First-principles data

Within HSE06 with r²SCAN's spin-orbit shift, a vertical SnSe2/HfS2 heterostructure of monolayers is found to have a computed bandgap of HfS2 of 2.007 eV and a computed bandgap of SnSe2 of 1.452 eV. Within HSE06 with r²SCAN's spin-orbit shift, SnS on BiI3 is found to have a computed bandgap of BiI3 of 2.164 eV and a computed bandgap of SnS of 2.126 eV. Within HSE06 with r²SCAN's spin-orbit shift, a vertical PtSeTe/HfNI heterostructure of monolayers is found to have a computed bandgap of HfNI of 1.367 eV and a computed bandgap of PtSeTe of 1.131 eV. MoSeTe on WTeSe was studied in HSE06 with r²SCAN's spin-orbit shift, where its computed bandgap of WTeSe equals 1.493 eV and its computed bandgap of MoSeTe equals 1.592 eV. a vertical MoxW1−xSe2 (x = 0.25)/HfNCl heterostructure of monolayers was studied in HSE06 with r²SCAN's spin-orbit shift, where its computed bandgap of HfNCl equals 3.373 eV and its computed bandgap of Mo0.25W0.75Se2 equals 1.741 eV. Within HSE06 with r²SCAN's spin-orbit shift, GaSe on HfS2 is found to have a computed bandgap of HfS2 of 2.007 eV and a computed bandgap of GaSe of 2.983 eV. Within HSE06 with r²SCAN's spin-orbit shift, a vertical PtS2/PtSeTe heterostructure of monolayers is found to have a computed bandgap of PtSeTe of 1.131 eV and a computed bandgap of PtS2 of 2.621 eV. Within HSE06 with r²SCAN's spin-orbit shift, a vertical WS2/MoxW1−xTe2 (x = 0.25) heterostructure of monolayers is found to have a computed bandgap of Mo0.25W0.75Te2 of 1.223 eV and a computed bandgap of WS2 of 2.044 eV. Within HSE06 with r²SCAN's spin-orbit shift, a vertical GaS/phosphorene heterostructure of monolayers is found to have a computed bandgap of phosphorene of 1.554 eV and a computed bandgap of GaS of 3.297 eV. a vertical MoSeS/MoTe2 heterostructure of monolayers was studied in HSE06 with r²SCAN's spin-orbit shift, where its computed bandgap of MoTe2 equals 1.367 eV and its computed bandgap of MoSeS equals 1.938 eV. PdS2 on PtSeTe was studied in HSE06 with r²SCAN's spin-orbit shift, where its computed bandgap of PtSeTe equals 1.131 eV and its computed bandgap of PdS2 equals 2.214 eV. a vertical MoTeS/PtSSe heterostructure of monolayers was studied in HSE06 with r²SCAN's spin-orbit shift, where its computed bandgap of PtSSe equals 2.111 eV and its computed bandgap of MoTeS equals 1.490 eV.